DFT results

Within HSE06//r²SCAN+rVV10, HF-covered Si(111):H (one H atop each top-layer Si atom, 3.5 adsorbed HF per nm²) (1.15 nm² cell) (remark: a rebuilt layer, which a real surface needn't reach; r2SCAN+rVV10 missed its lab check on level shifts) is found to have a highest occupied level of the slab (relative to vacuum) of -5.74 eV and a lowest unoccupied level of the slab (relative to vacuum) of -3.90 eV.
gaseous W(CO)5(OH2) (name: aquapentacarbonyltungsten) was studied in ωB97M-V without VV10//ωB97X-D3(BJ) (remark: not checked against measurements), where its mean static electronic polarizability equals 20.6 Å³.
initially bare monoclinic HfO2(-111), after replacing 3.1 O per nm² by S (1.31 nm² cell) was studied in r²SCAN+rVV10 (remark: from a provisional projection), where its mean S-Hf ICOHP (added S bonded to 3 Hf) equals -3.86 eV and its mean S-Hf bond order ICOBI (added S bonded to 3 Hf) equals 0.66.
Within optB88-vdW//rev-vdW-DF2, splitting of chemisorbed MoI2 into adsorbed MoI and an iodine adatom on Si-terminated Mo3Si(110) (remark: the same calculation in rev-vdW-DF2 missed its lab check) is found to have an activation barrier from the adsorbed reactant of 0.47 eV.
A surface O atom (bonded to Si, and to Mo of the adsorbate; 0.3 Å below the adsorbate-free surface's top heavy atom) beside the adsorbed product of the step O-Mo(NtBu)2(NMe2)* → O-MoH(NtBu)2* + MeN=CH2 (earlier: Mo(NtBu)2(NMe2)2 binds at O-H and loses NMe2 as HNMe2) on silanol-terminated SiO2 (α-cristobalite, (101) face) with 4.9 single ≡Si–OH sites per nm² (coverage 0.61 per nm²) was studied in r²SCAN on r²SCAN+rVV10 geometries (remark: the product may have lower forms), where its Bader charge of O (ground state) equals -1.43 e and its Bader charge of O (with the core hole, counting its charge) equals -0.84 e.
An In atom (bonded to 5 O at 2.10 to 2.27 Å) in amorphous InGaZnO4 with a low mass density of 5.53 g cm⁻³ (defect-free, quenched sample 4) was studied in LAK on r²SCAN geometries (remark: such values missed their lab check, which had only other elements; a learned potential made the glass), where its quadrupole coupling C_Q of ¹¹⁵In equals 251 MHz.
Within ωB97X-D3(BJ), gaseous GaBr3(CO)⁺ (doublet, cation of: tribromo(carbonyl)gallium) is found to have a highest Hirshfeld spin population on one Br atom of 0.50 and a Hirshfeld spin population on the carbonyl ligand of 0.00.
Within DFT-HSE06, Ru(Mo) in 3R-molybdenum disulfide (space group R3m) (remark: a lower state may be missing) is found to have a lowest stable charge of -1 e.